1. Hf4 Mg1 Zr5 (space group P4/mmm): DFT (r2SCAN) near-Fermi-level density of states (DOS, window half-width ≈ 0.2 eV) 1.224 states/eV per atom
2. Al1 Cu2, (001)-oriented film, thickness ~11 Å, In replacing the outermost Al atoms: LDA (VWN) near-Fermi-level density of states (DOS, window half-width ≈ 0.2 eV) 0.348 states/eV per atom